PET-MAD-S 1.6 (machine-learned potential) predicts that monoclinic Ge4Pd3Ru (Pm, monoclinic) has an average volume per atom of 15.8 Å³ per atom.